We ran r2SCAN with half a core hole on an O atom (of a hydroxyl; neighbours Ga at 1.84 Å (which has 4 O), In at 2.12 Å (5 O); H at 1.042 Å; 1.04 Å from the defect) at interstitial H (charge +1; as a hydroxyl; nearest metals Ga at 2.3 Å, In at 2.7 Å, In at 2.8 Å, Ga at 2.8 Å and In at 3.0 Å) in InGaZnO4 with an amorphous structure (1 eV broadening applied, energy calibrant: measured ZnO peak) (remark: such values missed their lab check; a learned potential made the glass) and found that its oxygen K-edge photoabsorption onset (defined by σ reaching 0.25 Mb) is 533.18 eV, its centroid energy of the O K-edge absorption spectrum between 528 and 548 eV is 540.26 eV, its energy of the 1st of 2 peaks in the oxygen K-edge X-ray absorption spectrum is 536.6 eV and its position of the 2nd of 2 oxygen K-edge absorption peaks is 542.3 eV.